We ran optB88-vdW//rev-vdW-DF2 on HI on Ru(0001) with 3.1 Me-amd nm⁻² preadsorbed (1.59 nm² cell, Me-amd: N,N'-dimethylacetamidinate) (remark: the same calculation in rev-vdW-DF2 missed its lab check on clean surfaces; an adsorbed state may be short-lived; the clean surface's cell may differ in width; it binds differently on the clean surface) and found that its change in adsorbate binding energy from the clean surface (positive = weakened, negative = strengthened) is 0.39 eV.
We ran optB88-vdW//rev-vdW-DF2 on CO2 adsorbed on Ir(211) precovered with 9.1 CO per nm² (1.09 nm² cell) (remark: the same calculation in rev-vdW-DF2 missed its lab check on clean surfaces; it binds differently on the clean surface) and found that its change in adsorbate binding energy from the clean surface (positive = weakened, negative = strengthened) is 0.33 eV.
We ran RPBE//rev-vdW-DF2 on MoCp2Cl2 adsorbed on Mo(110) precovered with 14.3 Al per nm² (1.75 nm² cell) (remark: the same calculation in rev-vdW-DF2 missed its lab check on clean surfaces; an adsorbed state may be short-lived; it may split as it lands; the clean surface was searched harder than the layer; it binds differently on the clean surface) and found that its change in adsorbate binding energy from the clean surface (positive = weakened, negative = strengthened) is 0.58 eV.
We ran RPBE//rev-vdW-DF2 on SiH₃N(CH₃)₂ adsorbed on the N(CH₃)₂-precovered (3.4 nm⁻²), Co/Si-terminated CoSi(100) surface (slab area 1.17 × 10⁻¹⁴ cm² per cell) (remark: the same calculation in rev-vdW-DF2 missed its lab check on clean surfaces; the layer rearranges into a higher form than its reference, and a lower one may exist; it may split as it lands; an adsorbed state may be short-lived) and found that its change in adsorbate binding energy from the clean surface (positive = weakened, negative = strengthened) is 1.55 eV.